Simulation summary

- elemental tantalum (Ta) (Im-3m, cubic), In randomly substituted for Ta, 3.0 per 100 lattice sites: PBEsol typical dNN(In–In) 4.75 Å, typical shortest In–Ta distance for each In atom 2.91 Å, typical dNN(Ta–Ta) 2.80 Å